First-principles data

formula & space group & case & method & remark & result \\
\hline
CrCo$_7$ & Fm$\bar{3}$m & Mn substituting for Cr, 1 out of 4 & DFT (PBEsol) & doubtful & substitution energy 0.07 eV \\
Na$_2$Ti$_6$O$_{13}$ & C2/m & neutral Ti on the Na site, pure-element reservoirs, 42-atom supercell & DFT (r2SCAN) & - & formation energy 1.49 eV \\